{"formula": "reaction Ir(C2H4)2(Cp)* → Ir(C2H4)(Cp)* + C2H4* on Ir(211) precovered with 5.5 H per nm²", "case": "slab cell with a surface area of 1.82 nm²", "xc": "rev-vdW-DF2", "remark": "this method missed its lab check on clean surfaces' barriers; the clean surface was searched harder than the layer; the clean surface's value is doubtful", "ΔEa,app (covered − clean), with gas-phase reference states [eV]": 1.90}